Simulation summary

1. SrGe2F6 (space group C2/m): r2SCAN+rVV10 and r2SCAN strongest IR peak position 372 1/cm, integrated molar absorption coefficient of the strongest IR band 719 km/mol, sum of IR intensities 2496 km/mol, maximum polar-mode LO frequency ω_LO 591 1/cm